Simulation summary

Q: What does DFT-r2SCAN give for La₂Cu₄GeSbP₂ [I2₁2₁2₁]?
A: The density of states within about 0.4 eV of the Fermi level is 0.200 states/eV per atom and the energy of mixing from La2Cu4GeSb3 and La2Cu4GeP3 in the P-4m2 structure is 1.397 meV/atom.

Task: estimate the TASK result for sulfur replacing phosphorus (SP) (next to 1 P and 3 Pd) in Pd₃AuP₈ [R3̄] (6.25% S-doped).
Answer: density of states within about 0.4 eV of the Fermi level 0.365 states/eV per atom

Q: What does DFT-HSE06 give for gallium replacing germanium (GaGe) in ZrRh₃Ge₂ [P6₃/mmc] (1/12 substitution)?
A: The density of states within about 0.4 eV of the Fermi level is 0.244 states/eV per atom.

Q: What does DFT-PBEsol give for a neutral Ti vacancy (12-fold site) in Ti6CoS2 [P31m] (27-atom cell)?
A: The density of states within about 0.4 eV of the Fermi level is 0.834 states/eV per atom.

Task: estimate the DFT-PBEsol result for silicon replacing aluminum (SiAl) (site 2 of 4) in Mo₃Al₈ [C2/m] (1/24 substitution).
Answer: density of states within about 0.4 eV of the Fermi level 0.226 states/eV per atom

Q: What does DFT-HSE06 give for a neutral tungsten vacancy (VW) in NbWCr₂ [P4/mmm] (cell size N_atoms = 32)?
A: The density of states within about 0.4 eV of the Fermi level is 0.609 states/eV per atom.

Task: estimate the DFT-PBEsol result for gold replacing iron (AuFe) (next to 4 Co and 4 Fe) in Fe₇Co₂ [P3̄m1] (1/28 substitution).
Answer: density of states within about 0.4 eV of the Fermi level 0.819 states/eV per atom, spin polarisation near the Fermi level -0.44 %, net spin moment of the cell 79.47 μB and largest spin moment on one atom 2.611 μB

Q: What does DFT-HSE06 give for a neutral cobalt vacancy (VCo) in WRuCo₂ [P4/mmm] (cell size N_atoms = 32)?
A: The density of states within about 0.4 eV of the Fermi level is 0.336 states/eV per atom.

Q: What does BLYP give for Ca₂Ag₄Al₅ [Fmmm]?
A: The density of states within about 0.4 eV of the Fermi level is 0.333 states/eV per atom.

Task: estimate the optB88-vdW result for Ta₅Au [Cmmm].
Answer: density of states within about 0.4 eV of the Fermi level 0.919 states/eV per atom

Task: estimate the DFT-PBEsol result for TiCo₆Al₅ [Cmmm].
Answer: density of states within about 0.4 eV of the Fermi level 0.613 states/eV per atom

Q: What does DFT-r2SCAN give for Zr₄AsN₂S [P6̄m2]?
A: The density of states within about 0.4 eV of the Fermi level is 0.347 states/eV per atom.

Q: What does MS2 give for Mg₁₄NbCu [P6̄m2]?
A: The density of states within about 0.4 eV of the Fermi level is 0.456 states/eV per atom.

Q: What does r²SCAN+rVV10+SOC give for Al substituting for Si in FeSi2 [P4/mmm] (1 in 36)?
A: The density of states within about 0.4 eV of the Fermi level is 0.341 states/eV per atom.

Q: What does HSEsol give for Nb₆VAl [Pm3̄]?
A: The density of states within about 0.4 eV of the Fermi level is 0.815 states/eV per atom.

Task: estimate the optB88-vdW result for chromium tetraboride [Immm].
Answer: density of states within about 0.4 eV of the Fermi level 0.145 states/eV per atom